Calculated properties

Crystal	Symmetry	Case	Method	Remark	Result	expt.
rhombohedral Ge₄Si₃C	R3m, no. 160	Ga_Si defect (site 1 of 3), sublattice concentration 1/12	vdW-DF-cx	-	density of states N(E) averaged over approximately EF ± 0.4 eV 0.119 states/eV per atom	-
NbWTe4	Cm	sheet, 3 layers	vdW-DF-C09	-	workfunction 5.1 eV	-
TiSi2-type TiGe₂	-	(100) face, film 7.6 angstroms in thickness	PW91	-	workfunction 4.2 eV	-
GaTeCl	-	Si_Ga defect in a sheet, sublattice concentration 1/12	DFT (LDA)	-	substitutional energy 1.7 eV	-
cubic Mo	Im3̄m, no. 229	W_Mo defect, 12.5% W-doped	DFT (PBEsol)	-	density of states N(E) averaged over approximately EF ± 0.4 eV 0.591 states/eV per atom	-
AlS	-	Ge_Al defect in a sheet, sublattice concentration 1/18	DFT (PBEsol)	doubtful	workfunction 4.2 eV	-
rhombohedral Ge₂MoCrTe₆	R3, no. 146	freestanding sheet, 1-layer	DFT (PBE)	-	E_vac − E_CBM 4.8 eV	-
galena (PbS)	Fm3̄m, no. 225	(110) face, film 14.6 angstroms in thickness	hybrid DFT (HSE06)	-	E_vac − E_VBM 4.5 eV	PbS (Fm-3m): ionisation energy = 5 eV (photoemission threshold)
NaAlSi₂O₆ jadeite	-	neutral V_Si defect, 40-atom simulation cell	PBEsol+D3(BJ)	-	theoretical widest band gap in the vicinity of the Fermi level 4.061 eV; theoretical gap between the highest occupied and lowest unoccupied levels 0.063 eV	-
orthorhombic TaNb₂BiO₁₀	Amm2, no. 38	neutral V_O defect (site 3 of 6), 28-atom simulation cell	PBE0@PBE	-	theoretical widest band gap in the vicinity of the Fermi level 3.619 eV; theoretical gap between the highest occupied and lowest unoccupied levels 3.619 eV	-
Ce2TeI2	R-3m	-	PBE+D3(BJ)	-	cell volume per atom 36 Å^3/atom	-
WMo3S4Te4	Pm	P substituting for S (site 3 of 4), 25% P	PBE+D3(BJ)	-	a-axis lattice constant 6.053 angstrom; b 3.309 angstrom; unit-cell edge length c 12.17 angstrom; ⟨dNN⟩ (dopant site, 3-fold coordination) 2.414 angstrom; relative change in volume per atom -1.954 %	-